Simulation summary

Formula  Symmetry  System  Theory  Remark  Result  experimental value
Cd4ZnTe5  Imm2  -  bond-order (force field)  -  shear modulus (Hill average) 17.82 GPa; Young's modulus (Hill average) 46.58 GPa; Poisson's ratio (Hill average) 0.307; longitudinal speed of sound in a polycrystal 3.299 km/s; transverse speed of sound in a polycrystal 1.742 km/s; elastic Debye temperature 181.5 K  -
BaBiO$_{2}$Br  I4mm  (100) slab, t$_{film}$ = 4.1 Å  SCAN  -  calculated band gap 3.0 eV  -
FeNbO4  Cmmm  (100) surface, 6.5 Å film  DFT (PBEsol)  not the ground state  magnetic moment 0.7 μB/atom  -
HfNbN$_{2}$  C2/m  -  PW91  -  density of states within about 0.2 eV of the Fermi level 0.341 states/eV per atom  -
MnFeAl$_{2}$Sn$_{2}$  P-4m2  (001) slab, t$_{film}$ = 17.9 Å  DFT (PBE)  -  density of states within about 0.2 eV of the Fermi level 0.630 states/eV per atom; spin polarisation near the Fermi level -53.24 %; largest spin moment on one atom 2.232 μB  -
Ga$_{2}$NP  R3m  (11-20) slab, t$_{film}$ = 3.6 Å  DFT (PBE)  -  surface energy 0.3 J/m2  -
Au$_{3}$Y$_{3}$Se$_{4}$S$_{2}$  R3  -  hybrid DFT (HSE06)  -  calculated band gap 0.7 eV  -
yttrium orthoniobate  P2/c  (001) slab, t$_{film}$ = 8.0 Å  DFT (PBE)  -  ionization potential 7.2 eV  -
Cu$_{3}$TeS$_{3}$Cl  R3m  -  PET-OMat-S+D3(BJ) (machine-learned potential)  -  formation energy -0.3 eV/atom  -
MoGeSi  I4mm  neutral C$_{i}$, 27-atom host supercell  DFT (PBE)  -  density of states within about 0.4 eV of the Fermi level 0.238 states/eV per atom  -
Ag$_{2}$As$_{2}$S$_{3}$Te$_{2}$Se  Cm  -  PET-OMat-S (machine-learned potential)  -  highest zone-centre vibration of the computed cell 399.1 cm⁻¹  -
MoAl$_{2}$  P4/mmm  neutral v$_{Mo}$, 36-atom host supercell  DFT (PBE)  -  mean outward shift of the defect site's first shell of neighbours -0.036 Å; largest shift of a host atom 0.073 Å  -
In$_{3}$Sb$_{3}$SeTe$_{8}$  Cm  -  PBE+D3  -  volume 32 Å³/atom  -
C54 titanium digermanide  Fddd  (100) slab, t$_{film}$ = 6.2 Å  DFT (LDA)  -  mean distance to the nearest neighbour 2.518 Å; distance between the film's outermost nuclei 5.000 Å; shortest distance between two atoms 2.482 Å  -
InTe  R3m  sheet, 1 layer  PBE0@PBE  -  ionization potential 6.2 eV  -
TaRu2Al  P4/mmm  -  DFT (LDA)  -  calculated band gap 0.0 eV  -
Zr4CN  Cmmm  (010) surface, 7.7 Å film  DFT (PBEsol)  -  work function 3.3 eV  -
Ti5Ga4  P63/mcm  -  DFT (PBE)  -  density of states within about 0.4 eV of the Fermi level 1.043 states/eV per atom  -
CaZrS3  Pnma  (010) surface, 7.4 Å film  HSE06@PBE  -  calculated band gap 2.4 eV  -
Mg6SiSnGe  Imm2  -  TPSS  -  volume 23 Å³/atom  -
beta-gallium sesquioxide  C2/m  -  PW91  doubtful: it includes the strain energy of another functional's geometry  formation energy -1.9 eV/atom  formation enthalpy -1089.1 kJ/mol (monoclinic, 298 K)
cubic mercury(II) telluride  F-43m  (110) slab, t$_{film}$ = 6.9 Å  DFT (PBEsol)  -  mean distance to the nearest neighbour 2.774 Å; distance between the film's outermost nuclei 4.980 Å; shortest distance between two atoms 2.764 Å  -
theta-aluminum(III) oxide  -  (110) slab, t$_{film}$ = 5.7 Å  DFT (PBE)  -  electron affinity 3.3 eV  Al2O3 (phase not stated): electron affinity 1.92 eV
LiAg$_{2}$Br$_{3}$  Cmmm  (100) slab, t$_{film}$ = 8.4 Å  DFT (PBEsol)  -  surface energy 0.2 J/m2  -
InGaAl2N4  Pm  -  DFT (PBEsol)  -  mean distance from Ga to its 4 nearest neighbours 1.968 Å; mean distance from In to its 4 nearest neighbours 2.112 Å  -
InGa3Se3S  P3m1  Pb substituting for In, 1 in 4  DFT (LDA)  doubtful: the moment doesn't fit the electron count, so bands are partly filled on this k-mesh  calculated gap between filled and empty levels 0.000 eV  -
LiCrPBr  P3m1  (11-20) slab, t$_{film}$ = 7.0 Å  HSEsol  -  largest spin moment on one atom 3.661 μB  -
Mg$_{4}$ZnO$_{5}$  C2/m  (100) slab, t$_{film}$ = 8.6 Å  SevenNet-l3i5+D3(BJ) (machine-learned potential)  -  surface energy 3.3 J/m2  -
wurtzite magnesium monoxide  P6$_{3}$mc  (11-20) slab, t$_{film}$ = 9.9 Å  HSE06@PBE  -  ionization potential 7.0 eV  MgO (Fm-3m): ionisation energy 9.1 eV (UPS)
WVO4  P-6m2  F substituting for O (next to 3 V), 1 in 16  PBE+D3(BJ)  -  lattice constant a 2.795 Å; mean distance from the doped site to its 3 nearest neighbours 2.119 Å; change in volume per atom 0.557 %  -
Y$_{3}$ScGaInN$_{6}$  Cm  -  DFT (PBEsol)  -  mean distance from Sc to its 6 nearest neighbours 2.287 Å; mean distance from Ga to its 6 nearest neighbours 2.246 Å  -
Al$_{2}$Ga$_{2}$PSb$_{3}$  Amm2  neutral P$_{i}$, supercell size: 32 atoms, reference: pure elements  DFT (PBEsol)  -  formation energy 1.5 eV  -